DFT results

- ordered Mg0.5Zn0.5SnSb2 [I-4], periodic 3/3 multilayer: r2SCAN ΔHf -0.15 eV atom⁻¹
- NbWFe2Co8 [P-4m2], periodic 1/1 multilayer: PBEsol+DMFT largest lasting magnetic moment of any d shell in the paramagnetic regime 2.235 μB, max. instantaneous d moment 2.572 μB
- Ti4GeBCP [P-6m2], periodic 2/2 multilayer: LDA calculated band gap Eg 0.00 eV
- cubic perovskite SrSiO3: SevenNet-l3i5 (machine-learned potential) ΔHf -2.69 eV atom⁻¹ [measured: SrSiO3 (C2/c): formation enthalpy = -1633.9 kJ/mol (298 K)]
- MoCrNi [Imma]: r²SCAN-L (remark: doubtful: it includes the strain energy of another functional's geometry) ΔHf 0.08 eV atom⁻¹
- Zr2PdAuGa2 [P-3m1], periodic 2/2 multilayer: PET-OMAD-S (machine-learned potential) arithmetic mean of the Voigt and Reuss shear moduli 49.13 GPa, Hill-averaged Young's modulus 130.2 GPa, Poisson's ratio (Voigt–Reuss–Hill average) 0.325, polycrystalline longitudinal sound velocity 4.345 km s⁻¹, aggregate shear-wave velocity VS 2.214 km s⁻¹, ΘD (elastic) 285.8 K
- cubic perovskite SrGeO3: HSE06 crystal density 6.319 g/cm^3, average nearest-neighbor distance 2.056 Å, a-axis length 3.797 Å, average bond length from Sr to its 12 closest atoms 2.685 Å [measured: SrGeO3 (triclinic, P-1): density = 4.47 g/cm³ (direct density measurement)]
- B2 PdAl [Pm-3m]: HSE06 mean atomic volume 14.2 Å³/atom
- Hf4Zr3Ti3Rh2 [R-3m], 2 + 2 superlattice: SevenNet-0 (machine-learned potential) mean atomic volume 19.7 Å³/atom
- Rb2K2AgAuP2 [Pm], 2 + 2 superlattice: HSE06 crystal density 4.225 g/cm^3, average nearest-neighbor distance 2.919 Å, a-axis length 6.356 Å, b-axis length 12.43 Å, lattice parameter c 6.360 Å, β (conventional cell) 105.5 °
- ordered Y3Hf0.5Ti0.5O [P4/mmm], periodic 1/1 multilayer: MACE-MPA-0 (machine-learned potential) K0 78 GPa
- Zr6GeBi2 [P-6]: PET-MAD-S 1.6 (machine-learned potential) K0 105 GPa